Calculated properties

Formula; Space group; Method; Remark; Energy of formation [eV per atom]
AgHg2GaTe4; I-42m, no. 121; DFT-LDA; doubtful: it includes the strain energy of another functional's geometry; -0.13
Ca2IrB; R3m, no. 160; RPA@r2SCAN; -; -0.34
Sn2Zn3SSe4; R3m, no. 160; DFT (PBEsol); -; -0.42
NaLiAu2F8; C2/m; DFT (PBEsol); -; -1.71
AgInSTe; Cc, no. 9; MACE-MPA-0+D3(BJ) (machine-learned potential); -; -0.33
W3VCN; Imm2, no. 44; r2SCAN meta-GGA; -; -0.26
InSbS4; P2/m; optPBE-vdW; -; -0.38
ordered Ba0.5Sr0.5CuAs; P-3m1, no. 164; optB88-vdW; -; -0.86
InB3Sb4; Cm, no. 8; DFT (PBEsol); -; 0.46
Hf2SiC; P6_3/mmc, no. 194; r2SCAN meta-GGA; -; -0.87
TiVAlN; P-6m2; MS2; -; -1.02
Nb2Mo2CN3; Pm, no. 6; r2SCAN meta-GGA; -; -0.82
Hf2NbRu2Cu; P4mm, no. 99; BEEF-vdW; -; -0.44
Cs2SrMnBr6; Fm-3m, no. 225; DFT-LDA; doubtful: it includes the strain energy of another functional's geometry; -1.77
Cu2Zn4AlSi; P-6m2, no. 187; DFT-LDA; doubtful: it includes the strain energy of another functional's geometry; 0.00
HfSn4S3Se7; P3m1, no. 156; rVV10; -; -0.54
K2GaH5; P4/mmm, no. 123; MS2; -; -0.17
BaSrZnMoO6; F-43m; TM; -; -2.46
Cu3InSb; P-6m2; HSE06 hybrid DFT; -; 0.06
TiGaAl2; I4/mmm, no. 139; r2SCAN meta-GGA; -; -0.45
InAuSb2; Cmmm; PET-OMAD-S (machine-learned potential); -; -0.06
ZrTaMo2Ge2; P4mm, no. 99; DFT (PBEsol); -; -0.38
Hf2CCd; R3m, no. 160; r2SCAN meta-GGA; -; -0.64
MgAs2; I4122; optB86b-vdW; -; -0.33